Calculated properties

When InSe₈W₄ (space group #216) is calculated with r2SCAN, the magnetisation is 0.042 T.